Simulation summary

r2SCAN molecular dynamics run on AlN(0001) fully capped at the top Al atoms by NH2 (three in four) and NH3 (one in four), recoil ejection of Al(NH2) from the surface, 1.00 nm² cell, 0 K, initial velocity along the outward normal given to the whole Al(NH2) unit, which is anchored by 3 Al-N bonds and whose Al sits 2.42 Å below the top atom (remark: not checked against measurements; may be off, as the trajectory didn't conserve energy well) finished: estimated residual outward kinetic energy of Al(NH2)2 after escape, for a recoil energy of 13.92 eV = 0.11 eV